{"formula": "amorphous HfO2 bearing 6.7 OH groups per square nanometer", "case": "surface Hf atom (bonded to 6 O, and to F of the adsorbate; 3.3 Å below the adsorbate-free surface's top heavy atom; one of 2 alike) beside reacted F2 (split into 2 × F (on Hf)), adsorbed at an areal density of 0.84/nm²", "xc": "r2SCAN+rVV10", "remark": "one small patch, and a learned potential made the glass; other products may be lower", "shortest Hf-O bond distance [Å]": 2.02, "maximum bond distance r_max(Hf–O) [Å]": 2.25, "distance from surface Hf to the bonded F atom of the adsorbate [Å]": 2.14}